{"formula": "CaPbF6 (calcium hexafluoroplumbate)", "sg": "R-3", "xc": "PBE", "calculated direct gap E_g^dir [eV]": 3.53}
{"formula": "CoLa2Sn4", "sg": "P-1", "case": "spin-restricted", "xc": "r2SCAN", "formation energy [eV atom⁻¹]": -0.60}
{"formula": "BaAgMnV2O8", "sg": "Cm", "xc": "r²SCAN+U", "atomic volume [Å³ per atom]": 14.6}
{"formula": "BaNi2O6Te", "sg": "P-31m", "xc": "r²SCAN+U", "calculated direct gap E_g^dir [eV]": 2.73}
{"formula": "AsRuTe", "sg": "P2_1/c", "xc": "r2SCAN", "crystal density [g cm⁻³]": 8.43, "energy relative to competing phases [meV/atom]": -50, "cohesive energy (E_coh) [eV atom⁻¹]": 4.29, "lab value": "density = 8.58 g/cm³ (arsenopyrite type, 298 K, X-ray density)"}
{"formula": "KLiNaP", "sg": "F-43m", "xc": "G0W0 with the Wannier-Mott model (from r²SCAN)", "remark": "with the Wannier-Mott model standing in for that equation", "calculated optical band gap (G0W0-BSE) [eV]": 2.88}
{"formula": "Li17Mn7O25Se", "sg": "C2", "xc": "r²SCAN+U", "remark": "the magnetic order is undecided", "largest site-resolved magnetic moment [μ_B]": 3.23, "volume magnetization μ_0M [T]": 0.61}
{"formula": "Al3B2O20P5", "sg": "I-4", "case": "compare: mixture", "xc": "RPBE", "RPBE equilibrium volume [Å³ per atom]": 13.83, "formation energy computed using the RPBE functional [eV atom⁻¹]": -2.321}